Simulation summary

[DFT (r2SCAN)] strontium vanadate fluorapatite (FO12Sr5V3), (0001) surface, terminated by a half-occupied layer of Sr, with 3 O beneath, from the bulk band edges: CBM depth below vacuum = 1.74 eV
[DFT (r2SCAN)] La6CrGe2S14 (P1), (010) surface, ending in S over S and La, from the bulk band edges: CBM depth below vacuum = 3.80 eV
[DFT (r2SCAN)] cubic RhScZn4 (F-43m), (110) surface, terminated by a half-occupied layer of Zn, with ScRhZn2 beneath, from the bulk band edges: CBM depth below vacuum = 3.43 eV
[r²SCAN+rVV10] triclinic C20H12FeN8Pd (P-1), (110) surface, terminated by N (out of C2HN), with H, H, C2H (out of C2HN) and C beneath, from the bulk band edges: CBM depth below vacuum = 3.57 eV
[hybrid DFT (HSE06)] monoclinic F6Ge2Sr (C2/m), (110) surface, F-terminated, with Sr beneath, from the bulk band edges: CBM depth below vacuum = 1.21 eV
[r²SCAN+rVV10] monoclinic BiNSr2Zn (P21/m), (100) surface, N-terminated, with 2 Sr beneath, from the bulk band edges: CBM depth below vacuum = 1.58 eV
[r²SCAN+rVV10] MgAl2Se4 (R-3m), (0001) surface, ending in Se over Al, from the bulk band edges: CBM depth below vacuum = 3.45 eV
[r²SCAN+rVV10] tetragonal AgGaMg2Se4 (I-42m), (001) surface, terminated by a half-occupied layer of Mg, with 2 Se beneath, from the bulk band edges: CBM depth below vacuum = 5.02 eV
[hybrid DFT (HSE06)] BaCu3InS4 (Ama2), (110) surface, ending in 3 S over CuS, from the bulk band edges: CBM depth below vacuum = 3.42 eV
[r²SCAN+rVV10] CdZnSe2 (P3m1), (10-12) surface, ending in half a plane of Se over Zn, from the bulk band edges: CBM depth below vacuum = 5.21 eV
[hybrid DFT (HSE06)] double perovskite Ba2MnMoO6 (Fm-3m), (111) surface, terminated by a half-occupied layer of Mn, with BaO3 beneath, from the bulk band edges: CBM depth below vacuum = 1.63 eV
[r²SCAN+U] Li2FeSiO4 (Pmn21), (120) surface, ending in Li over FeO, half a plane of O and LiO, from the bulk band edges: CBM depth below vacuum = 1.29 eV
[hybrid DFT (HSE06)] bridgmanite (MgO3Si), (010) surface, MgO-terminated, with O beneath, from the bulk band edges: CBM depth below vacuum = -1.47 eV
[r²SCAN+rVV10] orthorhombic BaLa2S4 (Pnma), (001) surface, S-terminated, with S and Ba beneath, from the bulk band edges: CBM depth below vacuum = 3.87 eV
[hybrid DFT (HSE06)] Nd2Te3 (Pnma), (101) surface, ending in Te over Te and Te, from the bulk band edges (remark: 4f levels left out): CBM depth below vacuum = 5.17 eV
[hybrid DFT (HSE06)] Sr4BiSbO (I4mm), (110) surface, ending in half a plane of Sr over Sr2BiSbO, from the bulk band edges: CBM depth below vacuum = 1.05 eV
[DFT (r2SCAN)] Ca2ZrTiN4 (P2/m), (10-1) surface, ending in N over CaTi, from the bulk band edges: CBM depth below vacuum = 3.09 eV
[hybrid DFT (HSE06)] monoclinic GeO8P2Pb (C2/c), (20-1) surface, terminated by a half-occupied layer of PbO2, with 2 O beneath, from the bulk band edges: CBM depth below vacuum = 2.80 eV
[DFT (r2SCAN)] Nd3TaO7 (C2221), (011) surface, ending in O over O, O and 2 O, from the bulk band edges (remark: 4f levels left out): CBM depth below vacuum = 2.13 eV
[hybrid DFT (HSE06)] rhombohedral O3SrTi (R-3c), (11-20) surface, terminated by 2 O, with O beneath, from the bulk band edges: CBM depth below vacuum = 3.75 eV; vs measured: O3SrTi (Pm-3m): electron affinity 3.9 eV
[r²SCAN+rVV10] Ba2GdCl7 (P21/c), (010) surface, ending in Cl over Ba, from the bulk band edges: CBM depth below vacuum = 3.28 eV
[DFT (r2SCAN)] rhombohedral As2Ru3Ti2 (R3m), (01-12) surface, terminated by a half-occupied layer of Ru, with 2 Ti beneath, from the bulk band edges: CBM depth below vacuum = 3.14 eV
[hybrid DFT (HSE06)] trigonal ordered Ge0.5Si0.5O2 (P3121), (01-11) surface, terminated by a half-occupied layer of GeO2, with GeO2 and Si beneath, from the bulk band edges: CBM depth below vacuum = 2.64 eV
[hybrid DFT (HSE06)] copper metaborate B2CuO4, (110) surface, O-terminated, with CuBO beneath, from the bulk band edges: CBM depth below vacuum = 5.02 eV